Simulation summary

[DFT-LDA] SnSi2CGe2 (space group P3m1): density of states within about 0.2 eV of the Fermi level = 0.271 states/eV per atom
[r2SCAN meta-GGA] Sr2FeSn2O7 (space group P-421m): largest spin moment on one atom = 3.760 μB
[DFT-LDA] zinc-blende GaSb (space group F-43m): bulk modulus = 56 GPa [measured: bulk modulus 56 GPa (polycrystal, 298 K)]
[GGA-PBE] tausonite (SrTiO₃), +0.8% (001) biaxial strain: lowest optical phonon at the zone centre (negative if imaginary) = -176.5 cm⁻¹, mean electronic relative permittivity = 6.380 [measured: unstrained SrTiO3 (perovskite, Pm-3m): electronic permittivity 5.2]
[GGA-PBEsol] Cu₂ZrP₂ (space group #164), +1.2% [0001] uniaxial strain: lattice constant a = 3.761 Å, lattice constant c = 6.157 Å, density = 6.172 g/cm³, mean distance to the nearest neighbour = 2.351 Å, shortest distance from Cu to its first shell of neighbours = 2.271 Å, longest distance from Cu to its first shell of neighbours = 2.385 Å
[GGA-PBEsol] Ti₂NbN₃ (space group #71): formation energy = -1.72 eV/atom
[GGA-PBEsol] NbS2, sheet: lowest optical phonon at the zone centre (negative if imaginary) = 216.0 cm⁻¹
[PBEsol+D3(BJ)] ordered Al₀.₇₅In₀.₂₅N (space group #221), P = 9 GPa: calculated band gap = 2.10 eV
[PBE+D3(BJ)] ordered Mo₀.₂₅W₀.₇₅S₁.₅Se₀.₅ (space group #8), +0.8% [001] uniaxial strain: calculated smallest direct gap = 1.373 eV
[PBE+D3(BJ)] ZrSnS₃Se (space group #156), -0.75% [11̄00] uniaxial strain: hole mass (harmonic mean over directions) = 0.302 m_e, energy relative to the unstrained cell = 0.492 meV/atom, uniaxial stress, positive in tension = -0.883 GPa
[GGA-PBEsol] Hf₃CN (space group #148): density of states within about 0.2 eV of the Fermi level = 0.650 states/eV per atom
[PBE+SOC] AuAlSe2 (space group R3m): density of states within about 0.2 eV of the Fermi level = 0.170 states/eV per atom, mean Fermi velocity = 3.242 10⁵ m/s
[PBE+D3(BJ)] Au4Ga4SSe7 (space group P3m1): formation energy = -0.07 eV/atom
[PBE+D3(BJ)] MoReTe4 (space group P-6m2): magnetic moment = 0.09 μB/atom
[MACE-MPA-0 (machine-learned potential)] KC (space group #142): elastic constant C44 = 11.07 GPa, Poisson's ratio (Hill average) = 0.321, longitudinal speed of sound in a polycrystal = 5.582 km/s, transverse speed of sound in a polycrystal = 2.868 km/s, elastic Debye temperature = 321.9 K
[GGA-PBEsol] cadmium thiogallate (CdGa₂S₄): lattice constant a = 5.517 Å, lattice constant c = 10.18 Å, density = 4.073 g/cm³, mean distance to the nearest neighbour = 2.319 Å [measured: a = 5.577, c = 10.08 Å (thiogallate), density 4.03 g/cm³ (defect chalcopyrite)]